Q: What does ωB97M-V/C-PCM//B3LYP-D4 give for the tin-oxo resist model compound Sn(CH3)(OH)2-OSn(OH)2CH3 undergoing Sn–O cleavage by HF in aqueous medium (3 further explicit waters, etchant at 1 mol/L, a path on which the metal first binds the new group) (remark: this method missed its lab check; includes the metal's uptake of water; the metal may hold too few waters; forms with a further bridge, which can be much lower, were left out)?
A: The Gibbs free energy of association of the separated reactants into the reactant complex at 25 °C is -25.3 kJ/mol, the ΔG_TS1 relative to the sum of the isolated reactants (Sn–F bond making, T = 25 °C) is -13.2 kJ/mol, the relative free energy of the pre-cleavage intermediate carrying a new non-aqua ligand on the metal (25 °C, sum of isolated reactants set to zero) is -60.7 kJ/mol, the free energy of the second transition state (Sn–O bond breaking) relative to the isolated reactants at 25 °C is -33.1 kJ/mol and the relative Gibbs energy of the post-reaction complex (25 °C, separated reactants as zero) is -42.0 kJ/mol.

Q: What does r2SCAN give for an In atom (bonded to 6 O; 3.39 Å from the defect) at interstitial H (charge -1; as H on metal; nearest metals In at 1.8 Å, In at 1.9 Å, In at 2.1 Å, Zn at 3.1 Å and In at 3.4 Å) in a-InZnO (In:Zn = 5:1) (remark: not checked against measurements; a learned potential made the glass; the structure isn't a minimum in HSE06; usually not the lowest form at this charge; without the cell's charged background, about 0.2 eV higher per unit of positive charge; with the core hole its sign may differ)?
A: The initial-state contribution to the In 1s binding energy shift from the average over In atoms in the defect-free film is -0.15 eV and the initial-state In 1s core-level shift (CLS) from the same atom's binding energy in the pristine structure is -0.02 eV.

Q: What does r2SCAN give for HfO2 in the tetragonal P42/nmc structure with Sr replacing 6.25% of the cations, charge-balanced by vacancies on 3.12% of the O sites (clamped to the polar phase's (001) plane at 0% biaxial strain, in its own lowest orientation, one quasi-random Hf30Sr2O62 cell) (remark: the same calculation in r2SCAN+rVV10 missed its lab check; the tetragonal cell is distorted, and is tetragonal only on average)?
A: The energy relative to the polar orthorhombic Pca2_1 film is 2.0 meV per formula unit.

Q: What does RPBE//r²SCAN+rVV10 give for the etch step (*O)3Si(OH) + HF(g) + NH3(g) → (*O)2SiF(OH) + *OH + NH3(g) (HF breaking the Si-O back bond, with NH3 as the proton's relay) on silanol-terminated alpha-cristobalite SiO2 (101) surface, 4.9 OH nm⁻², all single silanols (1.63 nm² cell) (remark: r2SCAN+rVV10 missed its lab check on barriers; a barrierless path may exist; a better way to the gas may need less; a higher saddle may lie on the way; other bonds change too; the saddle covers only a later part of the step)?
A: The overall barrier height with desorption, max(Ej − Ei) for state j after state i is 1.67 eV.